Simulation summary

Measurements on Ni3Bi2S2 (parkerite, Pmc21) find a density of 8.4 g/cm³.
Q: What does r²SCAN give for Ni3Bi2S2 (Cmcm) (nonmagnetic calculation)?
A: The density is 8.48 g/cm³, the cohesive energy is 3.79 eV/atom and the states at Fermi level is 0.39 per eV per atom.